[HSEsol] Cu4RhTa in No. 216, platinum substitutional on rhodium, 1 of 4 replaced: DOS within ~0.4 eV of E_F = 0.288 states/eV per atom
[PBEsol+SOC] Fe2P2O7 in No. 12: maximum spin magnetic moment on a single atom = 3.609 Bohr magnetons, maximum on-site orbital magnetic moment (absolute value) = 0.038 Bohr magnetons
[BLYP] AgRhLa2Mg4 in No. 38: DOS within ~0.4 eV of E_F = 0.629 states/eV per atom
[r2SCAN] CuFrF3 in No. 140, gallium substitutional on copper, 1 of 6 replaced: lattice constant a = 6.617 Å, c = 7.933 Å, mean distance between the dopant and its 4 nearest neighbours = 1.898 Å, relative change in mean atomic volume = 0.226 %